Task: estimate the rev-vdW-DF2//r²SCAN+rVV10 result for 1,3-dimethylimidazol-2-ylidene adsorbed on amorphous Si2N2O with 1.7 NH2, 3.4 OH and 3.4 NH per nm² (0.85 intact molecules per nm²) (remark: not checked against measurements; one small patch, and a learned potential made the glass; the surface is metastable, as it has a lower form).
Answer: electronic adsorption energy ΔE_ads, exothermic negative -1.03 eV

Task: estimate the harmonic transition-state theory on r²SCAN+rVV10//rev-vdW-DF2 result for the elementary step *Al(CH3)2 + *MoF5 → *Al(CH3)2F + *MoF4 on the Mo(110) surface (remark: the same calculation in rev-vdW-DF2 missed its lab check on barriers; a pose with a barely broken bond is lower; only an estimate, as no saddle converged).
Answer: log10 kb (s⁻¹ per site, unit coverages) at 300 °C 4.5

Q: What does r²SCAN+rVV10 give for one W atom on free-standing pristine graphene, at 2% biaxial tension (remark: this method missed its lab check)?
A: The maximum binding energy over all sites, relative to the free atom (positive = bound) is 0.71 eV, the saddle-point energy for permeation relative to the free atom is 4.27 eV, the ΔE at the most stable site vs. bulk W is 7.65 eV and the ΔETS for passing through the sheet (ref. bulk W) is 12.63 eV.

Q: What does scalar-relativistic r²SCAN give for the H–Ba pair (neutral atoms, isolated) (lowest state found, V(r)/(Z_1Z_2e²/4πε_0r)) (remark: not checked against measurements)?
A: The screening function φ(1.2 Å) is 0.00895, the screening function φ(1.3 Å) is 0.00556, the screening function φ(1.4 Å) is 0.00282, the screening function φ(1.5 Å) is 0.000585, the screening function φ(1.6 Å) is -0.00126 and the screening function φ(1.8 Å) is -0.00401.

Q: What does r²SCAN+rVV10 give for a 4-layer stack of BN in Ab Bc Ca Ac stacking (stacking sequence read from the bottom up, capital letters denote anions) (remark: not checked against measurements)?
A: The interlayer adhesion energy per interface is 21.16 meV/Å², the potential step (top vacuum minus bottom vacuum) is 243.5 mV and the out-of-plane 2D polarization (positive upward) is 2.156 pC/m.

Task: estimate the DD-r²SCAN result for a P atom occupying a N lattice site (PN) in beta-silicon nitride (P63/m, no. 176) (charge-state-specific ground-state geometry) (remark: not checked against measurements).
Answer: algebraically smallest eigenvalue of Pij, the elastic dipole tensor, in the 0 charge state (positive if the crystal expands) 5.9 eV, intermediate principal elastic dipole component, charge 0 (sign convention: positive = expansive) 21.3 eV and elastic dipole tensor, max. principal value (q = 0, > 0 for expansion) 28.9 eV

Task: estimate the ωB97M-V//PBE0-D3(BJ) result for the gas-phase reaction cyclo[CH2CH2CH2CHCH] → cyclo[CH2CH2CHCHCH] + H (remark: not checked against measurements).
Answer: heat of reaction, ΔH, at 298 K 349.1 kJ/mol

Q: What does r²SCAN-D4//ωB97X-D3(BJ) give for the gas-phase dissociative ionization e⁻ + RhCp(NH3) → RhCp + NH3⁺ + 2 e⁻ (remark: not checked against measurements)?
A: The reaction threshold energy from thermochemistry at 0 K is 11.11 eV.